First-principles data

With B3LYP-D4/C-PCM, we obtain for the second transition state in the aqueous oxidation of the Si-H bond of SiH2(NH2)-H (a cluster model of hydrogen-rich nitride or polysilazane) by peracetic acid (3 further explicit waters, etchant at 1 mol/L, multistep oxidation; at this point: H-O forms, Si-H breaks and O-O breaks) a distance between the central Si and the leaving H of 1.591 Å and an abs(ν_imag) of 624 cm-1.
Calculations on aqueous Ge-O scission with H2O2 as the etching species (no O-O cleavage, Ge(OGeH3)(OH)2-OGeH3 cluster for GeO2) (3 further explicit waters, etchant at 1 mol/L, associative path) with ωB97M-V/C-PCM//B3LYP-D4 (remark: this method missed its lab check) yield a free energy of TS1 (Ge–O formation with H transfer) relative to the isolated reactants at 25 °C of 54.3 kJ/mol, a Gibbs energy change from the separated reactants to the first intermediate (adduct) at 25 °C of 46.6 kJ/mol, a relative free energy of the second transition structure (H transfer) at 25 °C, with the sum of the isolated reactants set to zero of 57.5 kJ/mol and a G_rel of the 3rd TS (Ge-O bond-breaking step, T = 25 °C, zero at isolated reactants) of 41.0 kJ/mol.
Calculations on an interstitial F atom in InAs (indium arsenide) (charge -1) with PBEsol (partly with r2SCAN force constants) + T-matrix (remark: not checked against measurements; the defect's scattering is probably a little low; a charged defect's resonance can depend on the cell's size; the host's gap nearly or wholly closes in this functional) yield a lowest resonant phonon-scattering frequency, sharp or broad, from the scattering phase shifts of 1.4 THz.
Calculations on Ti(NH2)2Br2 + NH3 → Ti(NH2)3Br + HBr (gas-phase protonolysis) with PBE0-D3(BJ)//ωB97X-D3(BJ) (remark: the same calculation in ωB97M-V missed its lab check on transition metals' reaction enthalpies) yield a ΔH of reaction at 298 K of 81.1 kJ/mol.
Calculations on Au replacing Zn in ZnSe (zinc selenide) (in its lowest form at each charge) with hybrid DFT (HSE06) (remark: not checked against measurements) yield a (+1/0) charge transition level above the VBM of 0.12 eV, a d(ET − EV)/dp, +1/0 level of -14 meV/GPa and a pressure coefficient of EC − ε(+1/0) of 86 meV/GPa.
With RPBE on r2SCAN geometries, we obtain for Ni diffusing by the vacancy mechanism in VN (vanadium nitride) (space group P-6m2) (on N's site, paired with a vacancy of N, rich limits set by the pure elements or spontaneous vacancies, ignoring other compounds) (remark: the same calculation in r2SCAN missed its lab check; a lower path may be missing; diffusion in real samples may be far faster) an activation energy for diffusion including vacancy formation in the vanadium-rich limit of 3.13 eV and an activation energy for diffusion including vacancy formation in the nitrogen-rich limit of 5.07 eV.
Calculations on the recoil ejection of Si(CH3) from the surface of α-cristobalite SiO2(101) with 4.9 Si-CH3 per nm² (kick along the outward normal to the group Si(CH3) as a whole, which has 3 Si-O bonds to the surface and whose Si lies 2.42 Å below the highest atom, 1.63 nm² cell at 0 K, one trajectory after a recoil of 27.35 eV, the departing fragment being the kicked atoms with any ligands that hung on them, less any that have broken away) with r2SCAN molecular dynamics yield a maximum decelerating force on the outgoing fragment of 12.22 eV/Å and a Δz at F_max for the departing fragment of 1.02 Å.
With DD-PBE0 on HSE06 geometries, we obtain for Si replacing Al next to an Al vacancy in AlN (aluminum nitride) (charge -1, spin 1/2, about C1 symmetry, nucleus: Al with 4 N at 1.87 to 1.90 Å, 1.87 Å from the atom with the most spin, the lower in isotropic coupling's size of 2 such) a quadrupole coupling constant CQ(²⁷Al) of 3.70 MHz and a spin density integrated over the atom's Voronoi cell of 0.002 electrons.
Calculations on a Zn atom (bonded to 4 O at 1.91 to 2.06 Å) in a-In–Ga–Zn–O with cation ratio In:Ga:Zn = 1:3:6 (defect-free, quenched sample 8) with HSE06 on r2SCAN geometries (remark: such values missed their lab check; a learned potential made the glass) yield a ⁶⁷Zn NQCC (C_Q) of -22.7 MHz.
Calculations on one impact of a neutral 25 eV Ar atom on fluorinated m-HfO2(-111) (18.3 F/nm²) (incident along the normal, on a line that passes 1.88 Å from F 1.8 Å above the top and 1.18 Å from F 1.2 Å above the top, slab at 0 K) with r2SCAN molecular dynamics (remark: the total energy wasn't well conserved; one trajectory, not a mean) yield a highest single-atom oxygen recoil energy in the target of 0.98 eV, a highest single-atom hafnium recoil energy in the target of 1.93 eV and a highest single-atom fluorine recoil energy in the target of 7.62 eV.
Calculations on an O atom (bonded to 1 Ga at 1.91 Å, 1 Sn at 2.03 Å and 1 In at 2.14 Å; bonded to the added Sn; 1.5 Å into the amorphous InGaZnO4 from the interface) at Sn on Ga's site with added F (charge 0; 2.8 Å into the amorphous InGaZnO4 from the interface) in a stack of amorphous Al2O3 on amorphous InGaZnO4 with PBEsol ΔSCF on HSE06 geometries (remark: atoms' shifts narrowly missed their lab check; one small model of the interface; includes a wider rearrangement of the stack) yield an oxygen 1s binding energy minus its average over the interior of the amorphous InGaZnO4 lacking the defect of 0.07 eV, an initial-state part of ΔEB(O 1s) w.r.t. the mean EB of interior sites in amorphous InGaZnO4 with the defect absent of -0.16 eV and a final-state shift ΔEFS(O 1s) vs. the mean line inside a-InGaZnO4 without the defect of 0.23 eV.
With HSE06 ΔSCF on r2SCAN+rVV10 geometries, we obtain for a surface Zn atom (bonded to 3 S, and to O of the adsorbate; 2.2 Å below the adsorbate-free surface's top heavy atom) beside reacted O3 (split into HO2 (with H from the slab, on S) and HOS (with SH from the slab, on Zn)) on zinc-blende ZnS(110) surface with one H2S for every top-layer Zn, a third of them dissociated into SH and H (coverage 0.82 per nm²) (remark: its lab check passed, but had no case like this; the surface is metastable, as it has a lower form; other products may be lower) a ΔBE(Zn 2p3/2) vs. the substrate peak of 0.38 eV.
With ωB97M-V//r2SCAN+rVV10, we obtain for the reaction Hf(OH)4* → Hf vacancy + Hf(OH)4(g) at a top Hf atom (originally bonded to 6 F; already out on the surface, 6.3 Å from its lattice site) on fluorinated monoclinic HfO2(-111), with 18.3 F per nm² (in a rebuilt form of the surface, 1.31 nm² cell) (remark: not checked against measurements; a state is an ion pair, not a neutral adsorbed molecule; a state may be metastable; includes a rearrangement of the surface; the surface has many rebuilt forms, and lower ones may exist; the surface is metastable, as it has a lower form) an energy cost of releasing the etch product from the surface into the gas phase of 4.18 eV.
With optB88-vdW//rev-vdW-DF2, we obtain for Al(C2H5)3Cl adsorbed on Al/Cu-terminated θ-CuAl2(101) (remark: the same calculation in rev-vdW-DF2 missed its lab check) a formation energy w.r.t. Al(s) + CH4(g) + HCl(g) + H2(g) of 1.61 eV.
Calculations on an O atom (bonded to 2 In and 3 Zn; to 2 In and 2 Zn without the defect; 2.54 Å from the defect) at an O vacancy holding one H (charge -1; as H on metal; the missing O was bonded to 1 In, 1 Ga and 2 Zn; nearest metals Zn at 1.3 Å, Ga at 1.9 Å, Zn at 1.9 Å, In at 2.6 Å and Ga at 3.2 Å) in melt-quenched amorphous InGaZnO4 (quench rate 3 K/ps) with HSE06 on r2SCAN geometries (remark: such values missed their lab check; a learned potential made the glass; it may ionize in a larger cell; metals trap two of the electrons, and in HSE06 such forms are almost never as stable as charge +1) yield a nuclear quadrupole coupling constant C_Q of ¹⁷O of 0.70 MHz.
Calculations on a C atom (in C14H17Ru; bonded to H, 2 C and Ru; one of 7 alike) of the adsorbed product of the step Ru(EtCp)2 → C14H17Ru* + H* (Ru(EtCp)2 dissociates at a C-H bond of an ethyl's CH3) on Ru(0001)-(2×2) with 0.25 ML of O in hcp sites (coverage 0.99 per nm²) with r2SCAN ΔSCF on r2SCAN+rVV10 geometries (remark: not checked against measurements; the product may have lower forms) yield a core-level C 1s binding-energy shift (relative to C bonded to H, 2 C and Ru in gaseous Ru(EtCp)2, the lower in binding energy of 2 such, after adding the adsorbate-free surface's work function) of -0.22 eV, an initial-state part of the C 1s shift (relative to C bonded to H, 2 C and Ru in gaseous Ru(EtCp)2, the lower in binding energy of 2 such, after adding the adsorbate-free surface's work function) of 1.43 eV and a final-state (screening) part of the C 1s shift (relative to C bonded to H, 2 C and Ru in gaseous Ru(EtCp)2, the lower in binding energy of 2 such, after adding the adsorbate-free surface's work function) of -1.65 eV.